Crystal; Case; Theory; Remark; Thermochemical threshold at 0 K [eV]
gas-phase dissociative electron attachment e⁻ + BCl(NEtMe) → BCl + NEtMe⁻; -; B2GP-PLYP-D3(BJ)//ωB97X-D3(BJ); not checked against measurements; 3.19
the gas-phase dissociative ionization e⁻ + Rh(Me-amd)(CO) → Rh(Me-amd) + CO⁺ + 2 e⁻; Me-amd: N,N'-dimethylacetamidinato; B2GP-PLYP-D3(BJ)//ωB97X-D3(BJ); "not checked against measurements; a ground state's spin is unsure; spin-contaminated"; 16.76
gas-phase dissociative ionization e⁻ + TiF4(NMe3) → TiF4 + NMe3⁺ + 2 e⁻; -; ωB97M-V//ωB97X-D3(BJ); not checked against measurements; 8.69
PH₃⁺ + SnH₂ + 2e⁻ fragmentation channel of gas-phase SnH₂(PH₃) under electron impact; -; CCSD(T)//ωB97X-D3(BJ); not checked against measurements; 10.39
H⁻ + CF₂⁺ ion-pair channel of gas-phase CHF₂ under electron impact; -; ωB97M-V//ωB97X-D3(BJ); not checked against measurements; 13.25
SH⁺ + Hf(SH) + 2e⁻ fragmentation channel of gas-phase Hf(SH)₂ under electron impact; -; CCSD(T)//ωB97X-D3(BJ); not checked against measurements; 14.45
the gas-phase ion-pair formation e⁻ + Hf(NMe2)2(OMe) → Hf(NMe2)2⁺ + OCH3⁻ + e⁻; -; PBE0-D3(BJ)//ωB97X-D3(BJ); not checked against measurements; 9.14
the gas-phase dissociative electron attachment e⁻ + As(O)H2 → As(O)H + H⁻; -; r2SCAN-D4//ωB97X-D3(BJ); not checked against measurements; 1.17
O⁻ + MoO(OH)₂⁺ ion-pair channel of gas-phase MoO₂(OH)₂ under electron impact; -; r2SCAN-D4//ωB97X-D3(BJ); not checked against measurements; 13.13
CClI₂⁻ formation by electron attachment to gas-phase CCl₂I₂ with loss of a neutral chlorine atom; -; r2SCAN-D4//ωB97X-D3(BJ); not checked against measurements; 0.36
the gas-phase ion-pair formation e⁻ + HfOF → HfF⁺ + O⁻ + e⁻; -; CCSD(T)//ωB97X-D3(BJ); not checked against measurements; 13.03
MoBr(CO)₂⁻ formation by electron attachment to gas-phase MoBr₂(CO)₂ with loss of a neutral bromine atom; -; B2GP-PLYP-D3(BJ)//ωB97X-D3(BJ); not checked against measurements; 0.82
gas-phase dissociative electron attachment e⁻ + GeMe3(OPh) → GeMe2(OPh) + CH3⁻; -; PBE0-D3(BJ)//ωB97X-D3(BJ); not checked against measurements; 3.38
the gas-phase ion-pair formation e⁻ + WF5(NH2) → WF4(NH2)⁺ + F⁻ + e⁻; -; r2SCAN-D4//ωB97X-D3(BJ); not checked against measurements; 9.64
gas-phase dissociative electron attachment e⁻ + PH2(SiMe3) → PH(SiMe3)⁻ + H; -; r2SCAN-D4//ωB97X-D3(BJ); not checked against measurements; 1.78
the gas-phase dissociative electron attachment e⁻ + RhBr4 → RhBr3⁻ + Br; -; B2GP-PLYP-D3(BJ)//ωB97X-D3(BJ); "not checked against measurements; a ground state's spin is unsure"; -1.94
gas-phase dissociative ionization e⁻ + AlH2(NMe2) → AlH2⁺ + NMe2 + 2 e⁻; -; PBE0-D3(BJ)//ωB97X-D3(BJ); not checked against measurements; 11.06
the gas-phase dissociative electron attachment e⁻ + Si(SiCl3)Cl2 → SiCl2 + SiCl3⁻; -; r2SCAN-D4//ωB97X-D3(BJ); not checked against measurements; -1.03
e + SnH₂F₂ → F + SnH₂F+ + 2e (dissociative ionization, gas phase); -; ωB97M-V//ωB97X-D3(BJ); not checked against measurements; 13.07
the gas-phase ion-pair formation e⁻ + SiCl3Br → SiCl3⁺ + Br⁻ + e⁻; -; r2SCAN-D4//ωB97X-D3(BJ); not checked against measurements; 8.46
e + InCl(OH₂) → Cl + In(OH₂)+ + 2e (dissociative ionization, gas phase); -; r2SCAN-D4//ωB97X-D3(BJ); not checked against measurements; 9.81
gas-phase dipolar dissociation e⁻ + MnH(CO)₃ → MnH(CO)₂⁻ + CO⁺ + e⁻; -; ωB97M-V//ωB97X-D3(BJ); "not checked against measurements; a ground state's spin is unsure; spin-contaminated"; 13.72
the gas-phase dissociative electron attachment e⁻ + SiCl2(OMe) → SiCl2 + OCH3⁻; -; ωB97M-V//ωB97X-D3(BJ); not checked against measurements; 1.38
electron-impact cracking of FeI₂(CO) gas to FeI₂⁺ + CO + 2e⁻; -; CCSD(T)//ωB97X-D3(BJ); "not checked against measurements; a ground state's spin is unsure"; 9.72